Calculations on Ca₂RuRhO₆ (C2/m) with PBEsol (remark: without LO-TO splitting) yield a highest zone-center phonon of 667 cm-1.

Calculations on Fe2CoPt (I-4m2) with PBEsol (remark: without LO-TO splitting) yield a highest zone-center phonon of 285 cm-1.

Calculations on MnRuNiAl (F4̄3m) with MACE-MPA-0 (machine-learned potential) (remark: without LO-TO splitting) yield a highest zone-center phonon of 312 cm-1.

Calculations on Rb₂CdSnTe₄ (I4̄2m) with PBEsol (remark: without LO-TO splitting) yield a highest zone-center phonon of 187 cm-1.

Calculations on W₂Pt₄Ni₃ (C2/m) with PBEsol (remark: without LO-TO splitting) yield a highest zone-center phonon of 236 cm-1.

With PBEsol, we obtain for Ti₃Ir (Immm) (remark: without LO-TO splitting) a highest zone-center phonon of 301 cm-1.

Calculations on TaMo₂CN₂ (P6̄m2) with PBEsol (remark: without LO-TO splitting) yield a highest zone-center phonon of 683 cm-1.

Calculations on Hf₃Co₂Au₃ (P6̄2m) with PET-OMat-S (machine-learned potential) (remark: without LO-TO splitting) yield a highest zone-center phonon of 205 cm-1.